gas-phase dissociative electron attachment e⁻ + TiCl(OEt) → Ti(OEt) + Cl⁻
functional: r²SCAN-D4//ωB97X-D3(BJ)
remark: not checked against measurements; a ground state's spin is unsure
0 K thermochemical threshold energy: 1.73 eV

dissociative electron attachment to gas-phase CrBr₂ yielding CrBr⁻ + Br
functional: CCSD(T)//ωB97X-D3(BJ)
remark: not checked against measurements; a ground state's spin is unsure
0 K thermochemical threshold energy: 2.04 eV

gas-phase EI fragmentation pathway GaF(OH) + e⁻ → [GaF]⁺ + OH + 2e⁻
functional: B2GP-PLYP-D3(BJ)//ωB97X-D3(BJ)
remark: not checked against measurements
0 K thermochemical threshold energy: 12.44 eV

gas-phase dissociative ionization e⁻ + ZnH(NEtMe) → Zn(NEtMe) + H⁺ + 2 e⁻
functional: r²SCAN-D4//ωB97X-D3(BJ)
remark: not checked against measurements
0 K thermochemical threshold energy: 17.03 eV

gas-phase dissociative ionization e⁻ + AlCl2(OSiMe3) → AlCl2 + OSiMe3⁺ (rearranged) + 2 e⁻
functional: PBE0-D3(BJ)//ωB97X-D3(BJ)
remark: not checked against measurements
0 K thermochemical threshold energy: 11.48 eV

process MoF₂Cl(g) + e⁻ → MoFCl(g) + F⁺(g) + 2e⁻
functional: ωB97M-V//ωB97X-D3(BJ)
remark: not checked against measurements
0 K thermochemical threshold energy: 22.76 eV

gas-phase ion-pair formation e⁻ + Se(iPr) → Se⁻ + iPr⁺ + e⁻
functional: PBE0-D3(BJ)//ωB97X-D3(BJ)
remark: not checked against measurements
0 K thermochemical threshold energy: 7.91 eV

the gas-phase dissociative ionization e⁻ + GaCl(NEtMe) → GaCl⁺ + NEtMe + 2 e⁻
functional: CCSD(T)//ωB97X-D3(BJ)
remark: not checked against measurements
0 K thermochemical threshold energy: 10.84 eV